AgCu2AlTe4 (space group I-42m) by vdW-DF-cx → DOS near EF (about ±0.2 eV) 0.645 states/eV per atom